At the hybrid DFT (HSE06) level, Li on the Al site in AlN (charge +1, spin 3/2, about C3v symmetry, nucleus: N with 3 Al at 1.87 Å and 1 Li at 2.01 Å, 3.28 Å from the atom with the most spin) shows a ¹⁴N Fermi contact hyperfine constant of 5.11 MHz, a ¹⁴N anisotropic hyperfine constant b (A∥ = a + 2b) of 3.23 MHz, a quadrupolar coupling constant CQ for nitrogen-14 of 1.24 MHz, an electric field gradient asymmetry parameter of 0.00, a spin density integrated over the atom's Voronoi cell of 0.236 electrons and a l = 0 projected spin population in the atom's PAW sphere of 0.009 electrons.

According to rev-vdW-DF2//r2SCAN+rVV10, the reaction Sr* + 2 F* + 2 Zn(C2H5)2(g) → Sr vacancy + Sr(C2H5)2(g) + 2 ZnF(C2H5)(g) at a top Sr atom (originally bonded to 7 F) on SrF2 (111) (1.29 nm^2 surface supercell) (remark: r2SCAN+rVV10 missed its lab check on which materials etch) has a ΔE_overall per atom removed of 9.36 eV.

At the RPBE//rev-vdW-DF2 level, NO/Rh(100) (remark: the same calculation in rev-vdW-DF2 missed its lab check on binding energies) shows a harmonic Gibbs free energy of adsorption at 10 Pa and 200 °C of -0.94 eV, a harmonic Gibbs free energy of adsorption at 10 Pa and 300 °C of -0.70 eV and a harmonic Gibbs free energy of adsorption at 10 Pa and 400 °C of -0.46 eV.

At the optB88-vdW//rev-vdW-DF2 level, SiH2Cl2* → SiHCl2* + H* on Si-terminated CoSi2(111) with 4.0 Cp nm⁻² preadsorbed (cell cross-section 1.49 nm^2) (remark: the same calculation in rev-vdW-DF2 missed its lab check on clean surfaces' barriers; the layer has a lower arrangement that the search missed; the layer rearranges into a higher form than its reference, and a lower one may exist; the clean surface's cell may differ in width; the clean surface's value is doubtful) shows an ETS(covered) − ETS(clean), both relative to the gas phase of 0.52 eV.

At the hybrid DFT (HSE06) level, Pb on the Zr site in monoclinic ZrO2 (charge +1, spin 1/2, about C1 symmetry, nucleus: O with 1 Pb at 2.09 Å and 2 Zr at 2.09 to 2.14 Å, 2.73 Å from the atom with the most spin) shows a ¹⁷O isotropic hyperfine coupling constant of -2.90 MHz, an axial component of the ¹⁷O hyperfine tensor, (A∥ − A_iso)/2 of -4.64 MHz, a CQ(¹⁷O) of -5.25 MHz, an electric field gradient asymmetry parameter of 0.44, a spin density integrated over the atom's Voronoi cell of 0.025 electrons and a l = 0 projected spin population in the atom's PAW sphere of 0.001 electrons.

According to HSE06 on r2SCAN geometries, the nearest metal to an H on metal at an O vacancy holding two H (charge +2) in non-crystalline Ga-Zn oxide of metal composition Ga:Zn = 2:1 (remark: such values missed their lab check; a learned potential made the glass; most sites include a lasting rearrangement of the glass) has a ⁷¹Ga nuclear quadrupole coupling constant C_Q (mean absolute value, 7 sites with Ga in that position) of 18.4 MHz, a ⁷¹Ga QCC magnitude (C_Q), min. of 7 sites where the metal is Ga of 10.1 MHz, a largest magnitude of the ⁷¹Ga quadrupole coupling constant C_Q over 7 sites where the metal is Ga of 26.0 MHz, a 1σ dispersion of the absolute quadrupole coupling constant C_Q of gallium-71 over 7 sites occupied by gallium of 6.7 MHz, a ⁷¹Ga mean absolute C_Q over 4 sites bonded to 3 O and 1 H of 19.9 MHz and a ⁷¹Ga mean absolute C_Q over 3 sites bonded to 4 O and 1 H of 16.4 MHz.

According to LAK on r2SCAN geometries, a Zn atom (neighbours O at 1.98, 2.03, 2.13 and 2.39 Å; H at 1.69 Å; nearest metal Zn at 2.84 Å; 1.69 Å from the defect) at interstitial H (charge -1; as H on metal; nearest metals Zn at 1.7 Å, Zn at 1.9 Å, Zn at 2.0 Å, Zn at 3.1 Å and Zn at 3.4 Å) in amorphous indium gallium zinc oxide with an atomic ratio of In:Ga:Zn = 1:3:6 (remark: such values missed their lab check; a learned potential made the glass; usually not the lowest form at this charge; includes a lasting rearrangement of the glass) has a QCC C_Q for Zn-67 of -19.6 MHz and a quadrupolar asymmetry parameter ηQ of 0.39.

According to hybrid DFT (HSE06), a pair made of Sn on the Hf site and Lu on the Hf site in monoclinic HfO2 (charge 0, spin 1/2, about C1 symmetry, nucleus: O with 1 Sn at 2.01 Å, 1 Hf at 2.10 Å, 1 O at 2.24 Å and 1 Lu at 2.39 Å, 2.24 Å from the atom with the most spin) has a ¹⁷O HFC principal value Aii (lowest in magnitude) of 19.5 MHz, an oxygen-17 hyperfine interaction tensor eigenvalue with the middle absolute value of 20.1 MHz, a largest-magnitude principal value of the ¹⁷O hyperfine tensor of -164 MHz and an A_iso^core(¹⁷O) of 52.7 MHz.